{"compound": "germanium", "system": "substitutional hafnium impurity", "method": "DFT-HSE06", "closest hafnium–germanium distance, charge state 0 [angstrom]": 2.63, "distance of the Hf atom from the lattice site, charge 0 [angstrom]": 2.07}